crystal, symmetry, case, method, remark, result
ZrMnPt2, P4/mmm, on the lattice of ZrMnRh2, PBEsol, -, DOS within ~0.4 eV of EF 0.908 states/eV per atom; max. atomic spin moment ms 3.050 μ_B
TiMo₅, Cmmm, -, vdW-DF3-opt1, -, DOS within ~0.2 eV of EF 0.479 states/eV per atom
Mn₅Te₄, I4/m, antiferromagnetic order between adjacent (001) planes, PBEsol, -, cell volume per atom 18.5 Å³/atom
Mn₄C, Pm3̄m, -, HSE06, -, DOS within ~0.2 eV of EF 0.550 states/eV per atom; spin polarisation near the Fermi level -65.72 %; max. atomic spin moment ms 4.405 μ_B
ordered Sn₀.₅Ge₀.₅Se₀.₂₅Te₀.₇₅, Cmmm, -, r2SCAN, -, cell volume per atom 28.3 Å³/atom
ZrTi3Si3Ge, Pm, -, r2SCAN, -, "cell length a 5.120 Å; lattice constant b 3.654 Å; c 7.232 Å; density 5.138 g/cm³; mean distance to the closest neighbouring atom 2.524 Å; ∠(a, c) of the conventional cell 110.7 deg"
Ta₉Ir, C2/m, uniaxial [010] strain of -2%, r2SCAN, -, cell length a 13.97 Å; lattice constant b 4.557 Å; c 5.709 Å; density 17.30 g/cm³; mean distance to the closest neighbouring atom 2.797 Å; shortest Ta–X distance (X in the first shell) 2.796 Å
Ni9AuBi2, P4/mmm, -, TM, doubtful: it includes the strain energy of another functional's geometry, E_form 0.10 eV/atom